Relaxed structures from a DFT study of Ta on Si's site at the Frank partial of vacancy type in Si (Fd-3m)

They can include metastable forms and reference structures, such as a clean host or a free molecule. Learned potentials proposed many of the starting structures, and made any amorphous part.

The defect in the dipole's cell (Si615Ta, charge +1), relaxed in r2SCAN:
616
Lattice="21.269 -20.057 -2.2998 19.0102 20.057 1.6686 0 0 15.3992" pbc="T T T"
Si 34.021 -6.031 -0.564
Si 34.01 -3.633 -0.566
Si 29.571 -3.109 -0.571
Si 36.254 -2.784 -0.591
Si 36.25 -0.39 -0.601
Si 31.845 -7.033 -0.528
Si 23 -13.388 -0.357
Si 23.028 -11.037 -0.365
Si 29.717 -10.603 -0.446
Si 25.257 -10.168 -0.395
Si 25.288 -7.809 -0.4
Si 20.732 -7.306 -0.362
Si 27.478 -6.808 -0.437
Si 20.718 -5 -0.364
Si 27.515 -4.43 -0.434
Si 16.342 -4.167 -0.351
Si 22.918 -4.233 -0.378
Si 18.601 -1.135 -0.389
Si 18.44 -17.276 -0.322
Si 20.714 -16.525 -0.335
Si 20.744 -14.175 -0.334
Si 16.189 -13.317 -0.291
Si 16.2 -10.955 -0.289
Si 18.481 -10.342 -0.326
Si 18.493 -8.024 -0.339
Si 14.019 -6.876 -0.293
Si 14.035 -4.542 -0.333
Si 22.748 -1.955 -0.324
Si 24.857 -1.132 -0.284
Si 11.763 -9.708 -0.189
Si 11.73 -7.32 -0.16
Si 24.726 1.132 -0.214
Si 26.962 1.479 -0.173
Si 7.359 -6.051 -0.08
Si 7.392 -3.634 -0.039
Si 9.662 -2.884 -0.046
Si 0.566 0.391 0.032
Si 2.816 -0.384 0.05
Si 7.315 0.438 0.134
Si 9.552 -0.348 0.243
Si 13.187 -1.363 1.268
Si 32.811 -0.4 1.317
Si 39.697 -0.381 1.317
Si 37.448 0.397 1.302
Si 30.695 -6.298 1.401
Si 30.674 -3.848 1.39
Si 32.86 -2.84 1.363
Si 15.466 -1.135 1.421
Si 30.5 0.425 1.396
Si 30.614 2.951 1.416
Si 32.89 3.67 1.392
Si 32.924 6.087 1.422
Si 26.372 -13.264 1.538
Si 26.397 -10.89 1.525
Si 28.579 -9.894 1.483
Si 28.61 -7.508 1.478
Si 24.118 -7.156 1.532
Si 24.11 -4.83 1.537
Si 26.307 -3.908 1.507
Si 19.609 -1.922 1.546
Si 15.441 1.13 1.519
Si 28.562 7.363 1.496
Si 28.525 9.751 1.524
Si 21.863 -17.289 1.586
Si 24.122 -16.493 1.575
Si 17.325 -14.119 1.625
Si 24.143 -14.131 1.565
Si 19.601 -13.423 1.596
Si 19.624 -11.085 1.593
Si 21.877 -10.323 1.565
Si 15.116 -10.087 1.644
Si 21.892 -7.991 1.558
Si 15.108 -7.743 1.627
Si 17.398 -7.24 1.59
Si 17.417 -4.942 1.575
Si 19.636 -4.228 1.565
Si 12.967 -3.649 1.591
Si 26.08 -1.617 1.64
Si 21.752 -1.151 1.594
Si 27.699 0.159 1.616
Si 17.55 1.951 1.588
Si 23.956 4.189 1.639
Si 26.259 4.577 1.629
Si 26.273 6.914 1.608
Si 21.791 8.039 1.645
Si 21.803 10.358 1.647
Si 24.084 10.98 1.614
Si 24.095 13.342 1.627
Si 12.841 -10.632 1.72
Si 21.702 1.149 1.659
Si 23.845 1.917 1.733
Si 17.365 4.229 1.67
Si 12.779 4.423 1.735
Si 19.565 5.006 1.655
Si 19.553 7.313 1.669
Si 14.994 7.81 1.712
Si 15.022 10.171 1.72
Si 17.251 11.044 1.688
Si 17.276 13.396 1.692
Si 19.533 14.185 1.668
Si 19.559 16.536 1.679
Si 21.833 17.289 1.667
Si 8.415 -6.992 1.828
Si 10.66 -6.364 1.79
Si 10.663 -3.945 1.837
Si 12.805 6.801 1.754
Si 10.558 10.611 1.782
Si 3.975 -3.553 1.916
Si 6.246 -2.802 1.903
Si 3.997 2.797 1.95
Si 10.697 3.145 1.932
Si 6.233 3.656 1.938
Si 6.244 6.05 1.911
Si 8.422 7.05 1.878
Si 6.195 -0.39 2.033
Si 3.956 0.405 1.986
Si 10.569 0.68 2.224
Si 12.613 -0.114 3.136
Si 36.272 -2.784 3.247
Si 36.318 -0.389 3.215
Si 34.081 0.412 3.182
Si 31.855 -7.047 3.308
Si 34.03 -6.038 3.278
Si 34.033 -3.639 3.261
Si 29.433 -3.187 3.335
Si 34.038 2.832 3.298
Si 36.308 3.574 3.279
Si 29.716 -10.601 3.406
Si 27.451 -6.874 3.416
Si 27.45 -4.527 3.43
Si 16.46 -1.898 3.367
Ta 29.136 -0.542 3.449
Si 14.232 1.587 3.439
Si 29.666 4.015 3.377
Si 29.632 6.428 3.409
Si 31.882 7.038 3.363
Si 18.443 -17.276 3.53
Si 20.716 -16.527 3.515
Si 20.742 -14.178 3.517
Si 22.997 -13.396 3.494
Si 23.021 -11.047 3.486
Si 18.491 -10.333 3.524
Si 25.247 -10.189 3.456
Si 18.501 -8.015 3.512
Si 25.265 -7.84 3.453
Si 20.74 -7.297 3.488
Si 20.731 -4.99 3.487
Si 14.036 -4.541 3.518
Si 16.342 -4.167 3.5
Si 22.935 -4.221 3.475
Si 22.763 -1.938 3.517
Si 18.605 -1.135 3.465
Si 18.552 1.164 3.518
Si 27.372 3.674 3.535
Si 25.183 7.776 3.535
Si 25.176 10.121 3.531
Si 27.449 10.677 3.467
Si 16.208 -13.301 3.56
Si 16.21 -10.942 3.563
Si 14.021 -6.875 3.558
Si 24.884 -1.136 3.552
Si 24.918 1.125 3.632
Si 20.695 1.936 3.575
Si 13.979 3.872 3.635
Si 20.661 4.242 3.575
Si 16.168 4.823 3.606
Si 22.88 4.961 3.565
Si 16.162 7.15 3.628
Si 22.895 7.26 3.565
Si 18.389 7.996 3.599
Si 18.404 10.329 3.607
Si 20.658 11.098 3.578
Si 13.901 13.271 3.649
Si 20.681 13.437 3.587
Si 16.13 14.139 3.621
Si 22.959 14.14 3.561
Si 16.146 16.503 3.621
Si 18.407 17.299 3.607
Si 11.765 -9.706 3.663
Si 11.731 -7.319 3.691
Si 27.217 1.339 3.741
Si 11.668 7.496 3.692
Si 11.702 9.887 3.693
Si 13.879 10.892 3.652
Si 7.359 -6.051 3.77
Si 7.391 -3.634 3.811
Si 9.661 -2.884 3.804
Si 9.563 6.322 3.802
Si 2.817 -0.383 3.9
Si 0.568 0.391 3.881
Si 7.369 2.874 3.866
Si 9.551 3.891 3.851
Si 7.312 0.438 3.983
Si 9.548 -0.347 4.091
Si 30.892 0.515 5.019
Si 13.185 -1.363 5.118
Si 33.039 -0.416 5.115
Si 30.721 -6.34 5.245
Si 30.718 -3.913 5.194
Si 32.896 -2.858 5.183
Si 39.701 -0.38 5.17
Si 37.455 0.397 5.155
Si 32.942 3.705 5.246
Si 28.58 -9.896 5.341
Si 28.614 -7.511 5.335
Si 15.463 -1.135 5.271
Si 30.684 3.001 5.29
Si 32.947 6.113 5.275
Si 21.864 -17.289 5.438
Si 24.123 -16.493 5.427
Si 24.144 -14.131 5.416
Si 19.603 -13.423 5.449
Si 26.373 -13.265 5.391
Si 19.624 -11.085 5.446
Si 26.398 -10.89 5.378
Si 21.877 -10.325 5.417
Si 21.889 -7.994 5.412
Si 17.401 -7.237 5.44
Si 24.114 -7.163 5.387
Si 17.421 -4.939 5.425
Si 24.1 -4.84 5.401
Si 19.641 -4.225 5.415
Si 26.294 -3.931 5.376
Si 12.966 -3.65 5.441
Si 19.623 -1.92 5.395
Si 21.771 -1.152 5.445
Si 15.439 1.13 5.37
Si 17.548 1.951 5.438
Si 26.282 6.895 5.442
Si 28.564 7.371 5.354
Si 28.525 9.756 5.378
Si 17.328 -14.118 5.479
Si 15.118 -10.083 5.496
Si 15.111 -7.74 5.478
Si 26.07 -1.644 5.468
Si 21.752 1.148 5.484
Si 23.913 1.904 5.549
Si 17.365 4.23 5.519
Si 23.968 4.18 5.48
Si 26.273 4.549 5.461
Si 19.566 5.006 5.504
Si 19.552 7.313 5.518
Si 21.792 8.038 5.494
Si 21.803 10.357 5.497
Si 17.25 11.044 5.537
Si 24.084 10.98 5.464
Si 24.095 13.342 5.477
Si 17.277 13.397 5.54
Si 19.533 14.187 5.517
Si 19.559 16.537 5.528
Si 21.834 17.291 5.517
Si 12.844 -10.629 5.571
Si 10.659 -6.364 5.64
Si 12.777 4.424 5.585
Si 12.803 6.802 5.604
Si 14.993 7.811 5.561
Si 15.022 10.171 5.569
Si 10.563 10.601 5.624
Si 8.414 -6.991 5.679
Si 10.662 -3.945 5.687
Si 27.755 0.007 5.739
Si 8.421 7.051 5.729
Si 3.974 -3.551 5.766
Si 6.246 -2.802 5.753
Si 3.957 0.405 5.838
Si 3.996 2.798 5.8
Si 10.696 3.145 5.782
Si 6.233 3.657 5.788
Si 6.243 6.051 5.762
Si 6.195 -0.389 5.884
Si 10.566 0.679 6.073
Si 29.816 -0.673 6.806
Si 12.609 -0.116 6.985
Si 34.035 -6.045 7.128
Si 34.037 -3.648 7.107
Si 29.601 -3.155 7.112
Si 36.277 -2.788 7.097
Si 36.343 -0.394 7.085
Si 34.123 0.415 7.061
Si 36.317 3.576 7.134
Si 31.862 -7.059 7.167
Si 16.463 -1.897 7.214
Si 34.052 2.832 7.156
Si 29.654 4.022 7.228
Si 31.885 7.043 7.215
Si 23.002 -13.388 7.345
Si 23.029 -11.037 7.338
Si 29.718 -10.606 7.26
Si 25.258 -10.169 7.308
Si 25.288 -7.81 7.305
Si 20.736 -7.301 7.341
Si 27.48 -6.81 7.269
Si 20.724 -4.994 7.341
Si 27.513 -4.431 7.282
Si 16.344 -4.165 7.349
Si 22.925 -4.226 7.333
Si 18.608 -1.135 7.309
Si 14.225 1.587 7.286
Si 29.639 6.43 7.26
Si 27.448 10.679 7.319
Si 18.448 -17.275 7.385
Si 20.719 -16.524 7.368
Si 20.746 -14.174 7.369
Si 16.194 -13.315 7.41
Si 16.203 -10.953 7.413
Si 18.484 -10.339 7.375
Si 18.497 -8.021 7.363
Si 14.021 -6.874 7.408
Si 14.037 -4.54 7.367
Si 22.784 -1.944 7.365
Si 24.905 -1.128 7.423
Si 18.576 1.165 7.354
Si 20.726 1.933 7.402
Si 27.357 3.665 7.381
Si 20.665 4.239 7.419
Si 22.884 4.953 7.408
Si 22.899 7.254 7.409
Si 25.187 7.762 7.375
Si 18.388 7.998 7.448
Si 25.179 10.112 7.375
Si 20.657 11.099 7.427
Si 20.681 13.438 7.436
Si 22.958 14.142 7.41
Si 11.764 -9.705 7.513
Si 11.731 -7.318 7.541
Si 24.915 1.138 7.49
Si 13.978 3.872 7.484
Si 16.168 4.824 7.454
Si 16.161 7.151 7.477
Si 11.667 7.496 7.542
Si 11.702 9.887 7.543
Si 18.403 10.33 7.456
Si 13.88 10.891 7.501
Si 13.904 13.268 7.496
Si 16.132 14.139 7.47
Si 16.15 16.503 7.468
Si 18.409 17.3 7.457
Si 7.357 -6.05 7.62
Si 27.208 1.353 7.634
Si 7.39 -3.633 7.661
Si 9.66 -2.883 7.654
Si 0.57 0.391 7.736
Si 7.368 2.874 7.717
Si 9.551 3.891 7.701
Si 9.563 6.322 7.653
Si 2.817 -0.383 7.753
Si 7.311 0.438 7.836
Si 9.548 -0.347 7.943
Si 30.729 0.387 8.848
Si 32.963 -0.422 8.933
Si 32.911 -2.861 9.035
Si 13.187 -1.363 8.966
Si 39.708 -0.382 9.029
Si 37.466 0.397 9.02
Si 30.717 -6.32 9.087
Si 30.734 -3.884 9.054
Si 15.466 -1.134 9.117
Si 30.634 2.928 9.107
Si 32.903 3.668 9.091
Si 32.93 6.087 9.124
Si 26.373 -13.262 9.241
Si 26.399 -10.886 9.228
Si 28.579 -9.887 9.188
Si 28.615 -7.498 9.183
Si 24.124 -7.147 9.236
Si 24.122 -4.82 9.246
Si 26.313 -3.875 9.224
Si 19.625 -1.922 9.238
Si 15.441 1.131 9.208
Si 28.561 7.37 9.202
Si 28.525 9.755 9.228
Si 21.863 -17.29 9.291
Si 24.122 -16.493 9.278
Si 17.322 -14.122 9.327
Si 24.144 -14.13 9.267
Si 19.6 -13.423 9.298
Si 19.625 -11.084 9.295
Si 21.879 -10.32 9.266
Si 15.112 -10.089 9.345
Si 21.896 -7.987 9.261
Si 15.107 -7.745 9.327
Si 17.397 -7.24 9.29
Si 17.416 -4.942 9.275
Si 19.635 -4.228 9.267
Si 12.966 -3.649 9.29
Si 21.773 -1.155 9.288
Si 21.741 1.145 9.331
Si 17.551 1.951 9.269
Si 23.964 4.177 9.328
Si 26.268 4.553 9.31
Si 19.566 5.006 9.348
Si 26.279 6.894 9.292
Si 21.792 8.037 9.338
Si 21.803 10.356 9.343
Si 24.083 10.979 9.307
Si 24.094 13.342 9.324
Si 12.839 -10.638 9.42
Si 26.09 -1.584 9.367
Si 23.895 1.901 9.405
Si 17.366 4.23 9.365
Si 12.778 4.424 9.435
Si 19.552 7.313 9.364
Si 14.994 7.811 9.412
Si 15.022 10.171 9.419
Si 17.251 11.044 9.387
Si 17.277 13.397 9.391
Si 19.534 14.186 9.367
Si 19.56 16.536 9.379
Si 21.834 17.29 9.368
Si 8.414 -6.991 9.529
Si 10.659 -6.363 9.49
Si 10.662 -3.945 9.536
Si 12.804 6.803 9.454
Si 10.566 10.594 9.48
Si 3.973 -3.553 9.617
Si 6.244 -2.802 9.604
Si 10.697 3.146 9.632
Si 6.232 3.656 9.64
Si 6.243 6.049 9.614
Si 8.422 7.048 9.582
Si 6.192 -0.389 9.736
Si 27.718 0.11 9.657
Si 3.952 0.404 9.692
Si 3.996 2.797 9.652
Si 10.571 0.68 9.924
Si 29.711 -0.673 10.706
Si 12.617 -0.112 10.834
Si 36.274 -2.786 10.949
Si 36.302 -0.392 10.924
Si 34.062 0.412 10.895
Si 31.856 -7.043 11.015
Si 34.033 -6.041 10.979
Si 34.04 -3.645 10.966
Si 29.586 -3.14 10.97
Si 34.033 2.827 11.002
Si 36.304 3.571 10.982
Si 29.718 -10.6 11.107
Si 27.48 -6.803 11.117
Si 27.51 -4.425 11.128
Si 16.465 -1.899 11.061
Si 14.239 1.589 11.134
Si 29.631 3.991 11.062
Si 29.631 6.408 11.101
Si 31.875 7.032 11.063
Si 18.434 -17.278 11.234
Si 20.71 -16.527 11.217
Si 20.742 -14.176 11.218
Si 22.999 -13.388 11.194
Si 23.029 -11.037 11.186
Si 18.482 -10.341 11.224
Si 25.258 -10.166 11.156
Si 18.495 -8.023 11.212
Si 25.29 -7.807 11.153
Si 20.735 -7.302 11.189
Si 20.726 -4.996 11.187
Si 14.034 -4.542 11.217
Si 16.34 -4.167 11.198
Si 22.927 -4.224 11.176
Si 22.76 -1.944 11.224
Si 18.61 -1.136 11.155
Si 18.549 1.163 11.195
Si 20.691 1.935 11.236
Si 27.328 3.681 11.247
Si 25.18 7.775 11.218
Si 25.176 10.12 11.222
Si 27.447 10.679 11.167
Si 16.188 -13.319 11.259
Si 16.2 -10.957 11.262
Si 14.019 -6.876 11.257
Si 24.867 -1.121 11.279
Si 13.981 3.872 11.334
Si 20.66 4.241 11.266
Si 16.17 4.823 11.303
Si 22.877 4.958 11.253
Si 16.163 7.15 11.327
Si 22.894 7.257 11.256
Si 18.39 7.996 11.297
Si 18.403 10.329 11.306
Si 20.658 11.097 11.277
Si 13.905 13.268 11.35
Si 20.68 13.436 11.287
Si 16.133 14.137 11.322
Si 22.958 14.139 11.26
Si 16.15 16.501 11.322
Si 18.409 17.298 11.309
Si 11.762 -9.707 11.361
Si 11.73 -7.32 11.389
Si 24.851 1.144 11.369
Si 11.669 7.494 11.395
Si 11.704 9.884 11.398
Si 13.882 10.89 11.353
Si 7.358 -6.051 11.469
Si 7.391 -3.633 11.511
Si 9.661 -2.883 11.503
Si 27.127 1.386 11.513
Si 9.565 6.32 11.504
Si 2.813 -0.384 11.609
Si 0.562 0.39 11.597
Si 7.37 2.873 11.567
Si 9.552 3.89 11.552
Si 7.314 0.438 11.684
Si 9.551 -0.347 11.792
Si 30.703 0.38 12.702
Si 13.19 -1.362 12.815
Si 32.936 -0.418 12.797
Si 30.712 -6.308 12.942
Si 30.721 -3.871 12.911
Si 32.899 -2.855 12.889
Si 39.674 -0.38 12.881
Si 37.412 0.394 12.876
Si 30.619 2.919 12.948
Si 32.888 3.663 12.941
Si 28.579 -9.886 13.036
Si 28.616 -7.497 13.03
Si 15.469 -1.135 12.966
Si 32.924 6.082 12.972
Si 28.557 7.363 13.045
Si 21.863 -17.289 13.137
Si 24.122 -16.492 13.125
Si 24.144 -14.13 13.115
Si 19.596 -13.426 13.147
Si 26.373 -13.261 13.089
Si 19.623 -11.087 13.143
Si 26.399 -10.885 13.075
Si 21.877 -10.321 13.115
Si 21.894 -7.989 13.109
Si 17.395 -7.242 13.139
Si 24.122 -7.147 13.083
Si 17.414 -4.944 13.123
Si 24.119 -4.82 13.091
Si 19.632 -4.23 13.113
Si 26.308 -3.872 13.07
Si 12.967 -3.648 13.14
Si 19.611 -1.925 13.095
Si 21.754 -1.154 13.144
Si 15.448 1.13 13.064
Si 17.559 1.95 13.129
Si 26.265 6.923 13.14
Si 28.525 9.75 13.074
Si 17.317 -14.125 13.176
Si 15.11 -10.091 13.193
Si 15.105 -7.747 13.176
Si 26.076 -1.581 13.205
Si 21.666 1.146 13.177
Si 23.796 1.921 13.239
Si 17.366 4.228 13.216
Si 23.945 4.191 13.183
Si 26.243 4.596 13.152
Si 19.567 5.004 13.2
Si 19.554 7.311 13.215
Si 21.793 8.035 13.19
Si 21.803 10.355 13.194
Si 17.251 11.044 13.239
Si 24.084 10.977 13.16
Si 24.095 13.34 13.175
Si 17.275 13.397 13.245
Si 19.532 14.185 13.219
Si 19.555 16.536 13.233
Si 21.831 17.289 13.22
Si 12.837 -10.639 13.268
Si 10.659 -6.364 13.339
Si 12.78 4.423 13.286
Si 12.805 6.802 13.307
Si 14.995 7.811 13.263
Si 15.022 10.172 13.272
Si 10.563 10.605 13.328
Si 8.415 -6.992 13.377
Si 10.663 -3.945 13.386
Si 8.423 7.052 13.429
Si 3.975 -3.554 13.466
Si 6.246 -2.803 13.453
Si 27.696 0.12 13.493
Si 3.96 0.405 13.539
Si 3.998 2.797 13.501
Si 10.699 3.144 13.482
Si 6.234 3.657 13.489
Si 6.245 6.051 13.463
Si 6.198 -0.39 13.584
Si 10.572 0.678 13.773
Si 29.685 -0.617 14.616
Si 12.618 -0.114 14.684
Si 33.983 0.403 14.789
Si 36.293 3.567 14.832
Si 16.458 -1.898 14.914
Si 34.017 2.821 14.854
Si 29.629 3.989 14.91
Si 29.627 6.407 14.947
Si 31.871 7.03 14.91
Si 14.238 1.587 14.985
Si 27.448 10.677 15.015
Si 18.554 1.165 15.065
Si 20.697 1.936 15.117
Si 27.315 3.745 15.08
Si 20.657 4.242 15.123
Si 22.874 4.962 15.113
Si 22.894 7.261 15.114
Si 25.181 7.774 15.082
Si 18.391 7.995 15.148
Si 25.176 10.119 15.08
Si 20.659 11.096 15.127
Si 20.682 13.436 15.136
Si 22.959 14.139 15.11
Si 13.982 3.87 15.184
Si 16.171 4.822 15.154
Si 16.164 7.149 15.177
Si 11.667 7.499 15.245
Si 11.7 9.893 15.248
Si 18.405 10.328 15.156
Si 13.878 10.895 15.205
Si 13.897 13.274 15.205
Si 16.127 14.141 15.175
Si 16.139 16.506 15.179
Si 18.401 17.299 15.163
Si 7.371 2.873 15.416
Si 9.553 3.89 15.4
Si 9.565 6.321 15.352
